First-principles data

ZrOS (space group F-43m) by WC → hole mass (harmonic mean over directions) 0.579 m_e
LaNbO4 (space group I4_1/a, no. 88), biaxially strained by +1.5% in the (001) plane, cell otherwise fixed by PBE (remark: doubtful) → hole mass (harmonic mean over directions) 2.391 m_e
AlGe2TaO6 (space group Fm-3m), at 2.5 GPa by LDA → hole mass (harmonic mean over directions) 0.402 m_e
CdZn2S2Se (space group P3m1, no. 156) by mBJ → hole mass (harmonic mean over directions) 0.481 m_e
spinel Y2CdS4 (space group Fd-3m), +1% biaxial strain in the (001) plane by PBEsol → hole mass (harmonic mean over directions) 0.551 m_e, energy relative to the unstrained cell 1.108 meV/atom, mean in-plane stress, positive in tension 0.722 GPa
Si2P2O (space group Cmc2_1, no. 36), -1% equibiaxial strain in (001) by PBE+D4 → hole mass (harmonic mean over directions) 0.569 m_e, energy relative to the unstrained cell 1.656 meV/atom, mean in-plane stress, positive in tension -1.393 GPa
Pb3ZrTi2O9 (space group Cm, no. 8), -0.5% equibiaxial strain in (001) by WC → hole mass (harmonic mean over directions) 0.514 m_e
ordered LiTa0.5Nb0.5O3 (space group R3, no. 146), under uniaxial strain of +1% in the [0001] direction by PBE → hole mass (harmonic mean over directions) 1.868 m_e, energy relative to the unstrained cell 0.621 meV/atom, uniaxial stress, positive in tension 1.867 GPa
LaY2AlO6 (space group Pmn2_1, no. 31) by r2SCAN → hole mass (harmonic mean over directions) 2.199 m_e
ordered ZnS0.5Se0.25Te0.25 (space group P3m1, no. 156) by PBE+D3(BJ) → hole mass (harmonic mean over directions) 0.277 m_e
Nb2O5 (space group Cmmm, no. 65), under uniaxial strain of +1% in the [001] direction by r2SCAN → hole mass (harmonic mean over directions) 2.068 m_e, energy relative to the unstrained cell 2.761 meV/atom, uniaxial stress, positive in tension 6.366 GPa
ScInAlN3 (space group Imm2) by PBEsol → hole mass (harmonic mean over directions) 0.527 m_e
MgGaAlSe4 (space group I-4, no. 82), pressure: 1 GPa by r2SCAN → hole mass (harmonic mean over directions) 0.691 m_e
Rb2SnCl6 (space group P4/mnc), on the lattice of K2SnCl6 by PBE → hole mass (harmonic mean over directions) 1.617 m_e
ordered Cd0.5Zn0.5TiO3 (space group R3, no. 146), +0.5% equibiaxial strain in (0001) by PBEsol (remark: doubtful) → hole mass (harmonic mean over directions) 1.769 m_e
InAl2PAs2 (space group Imm2, no. 44) by PBE → hole mass (harmonic mean over directions) 0.196 m_e
Mo2SSe2Te (space group Cm), +1.2% uniaxial strain along [001] by r2SCAN+D3(BJ) → hole mass (harmonic mean over directions) 1.005 m_e, energy relative to the unstrained cell 1.472 meV/atom, uniaxial stress, positive in tension 1.971 GPa
PbB2SiO6 (space group R-3, no. 148) by PBE → hole mass (harmonic mean over directions) 1.533 m_e
trigonal Li2ZrF6, biaxially strained by +1% in the (0001) plane, cell otherwise fixed by PBEsol (remark: doubtful) → hole mass (harmonic mean over directions) 2.167 m_e
Ge2Ga2O5 (space group P-3m1, no. 164) by rev-vdW-DF2 → hole mass (harmonic mean over directions) 1.067 m_e
B3P2As (space group Cm, no. 8) by LDA → hole mass (harmonic mean over directions) 0.351 m_e
MgCd2Te3 (space group P3m1), +2.4% uniaxial strain along [11-20] by WC → hole mass (harmonic mean over directions) 0.231 m_e
GaInO3 (space group R32, no. 155), under uniaxial strain of +0.75% in the [0001] direction by PBEsol (remark: doubtful) → hole mass (harmonic mean over directions) 2.400 m_e
PbZnS2 (space group P-4m2, no. 115) by PBEsol → hole mass (harmonic mean over directions) 0.559 m_e
ordered Ga0.5Al1.5O3 (space group R3, no. 146), +2.4% equibiaxial strain in (0001) by PBE+D3 → hole mass (harmonic mean over directions) 0.971 m_e
Al3P2As (space group P3m1, no. 156) by WC → hole mass (harmonic mean over directions) 0.306 m_e, shear modulus (Hill average) 43.54 GPa, Young's modulus (Hill average) 111.0 GPa, elastic constant C11 148.8 GPa, elastic constant C12 53.46 GPa
Hf3S4Se2, freestanding sheet, uniaxial strain of +1% in the sheet plane, transverse to the shortest primitive vector by LDA → hole mass (harmonic mean over directions) 0.204 m_e
ordered CdS0.5Se0.375Te0.125 (space group Pm, no. 6), under uniaxial strain of -1% in the [001] direction by PBE (remark: doubtful: the gap is so narrow that the bands may be inverted) → hole mass (harmonic mean over directions) 0.183 m_e
Ge2Y2Te5 (space group P-3m1) by r2SCAN → hole mass (harmonic mean over directions) 0.591 m_e
TaVO5 (space group P2/m, no. 10), pressure: 20 GPa by BLYP → hole mass (harmonic mean over directions) 1.807 m_e
TiSiC2 (space group Cm), +1.6% biaxial strain in the (001) plane, other dimensions held by PBE → hole mass (harmonic mean over directions) 0.946 m_e, energy relative to the unstrained cell 7.753 meV/atom, mean in-plane stress, positive in tension 6.364 GPa
Li2Cr3NbO8 (space group R-3m, no. 166) by PBE (remark: not the ground state) → hole mass (harmonic mean over directions) 2.244 m_e, largest spin moment on one atom 2.795 μB